CsSn₂(AsO₄)₃ (space group No. 148); DFT-HSE06; calculated energy band gap: 4.44 eV
olivine-type lithium manganese arsenate, (101) slab; r2SCAN+U (remark: may be polar); surface energy σ: 1.28 J m-2
Sc₈CN₃ (space group No. 166), (011̄2) slab; DFT-r2SCAN; surface energy σ: 1.30 J m-2
zinc metasilicate (ZnSiO₃) (space group No. 61); r2SCANh; calculated E_g (direct): 5.22 eV; crystal density: 4.27 g/cc; decomposition energy ΔE_d (compound minus competing phases): 30 meV atom⁻¹; vs expt.: ZnSiO3 (amorphous): density 3.86 g/cm³ (glass)
Sr₂Ga₂TaSbO₁₀ (space group No. 2), (110) slab; DFT-r2SCAN; ionisation energy: 5.95 eV
Fe2P-type Pt2Ge (space group P-62m); r2SCAN, intrinsic part, bands filled at 300 K; r2SCAN spin Hall conductivity with spin polarization parallel to the spin current: 197 ħ/e S/cm; σ_SH (r2SCAN): 224 ħ/e S/cm
aluminium arsenide (AlAs); HSEsol; calculated energy band gap: 1.99 eV; vs expt.: band gap 2.13 eV (zincblende, 300 K)
Ag2InAlSe4 (space group I-4); DFT-r2SCAN; lattice thermal conductivity along the a axis at 300 K from the Boltzmann transport equation with r2SCAN: 0.69 W m⁻¹ K⁻¹; b-axis lattice thermal conductivity at 300 K from the Boltzmann transport equation with r2SCAN: 0.69 W m⁻¹ K⁻¹; lattice thermal conductivity along the c axis at 300 K (BTE, r2SCAN): 0.60 W m⁻¹ K⁻¹; MFP below which phonons contribute 50% of κ_lat at 300 K (r²SCAN, BTE): 21.7 nm; isotope-pure κ_ph at T = 300 K, averaged over directions (BTE, r2SCAN): 0.66 W m⁻¹ K⁻¹; four-phonon scattering fraction for heat-carrying modes at 300 K from the Boltzmann transport equation with r2SCAN: 35.9 %
Cu₅O₂(AsO₄)₂ (space group No. 2); r2SCAN+U; shear modulus: 45 GPa; tensile modulus: 115 GPa
LaAuO₂ (space group No. 166); DFT-HSE06; κ_L along a at 300 K (HSE06, BTE): 8.02 W m⁻¹ K⁻¹; κ_lat along the b axis at 300 K from the phonon Boltzmann equation in HSE06: 8.02 W m⁻¹ K⁻¹; c-axis lattice thermal conductivity at 300 K from the Boltzmann transport equation with HSE06: 11.58 W m⁻¹ K⁻¹; MFP below which phonons contribute 50% of κ_lat at 300 K (HSE06, BTE): 61.5 nm; average isotopically pure lattice thermal conductivity at 300 K (BTE, HSE06): 9.21 W m⁻¹ K⁻¹; four-phonon scattering fraction for heat-carrying phonons at 300 K (BTE, HSE06): 15.5 %
Ta₃Mo (space group No. 71); linear response in r2SCAN; electron-phonon mass enhancement parameter λ at the r2SCAN level: 0.56
Mg₂Ge₂As₃P (space group No. 5); r2SCAN, averaged at 300 K, over all directions; avg. m_h*: 0.40 m0
BiScSe (space group No. 62); DFT-HSE06 (remark: without spin-orbit coupling); calculated energy band gap: 0.20 eV
BaMnV₂O₈ (space group No. 12); r2SCAN+U; mean atomic volume: 14.6 Å3/atom
Ba₅O(AsO₄)₃ (space group No. 176); DFT-HSE06; calculated energy band gap: 3.38 eV
LiYSiO₄ (space group No. 14); DFT-HSE06; formation energy: -3.15 eV/atom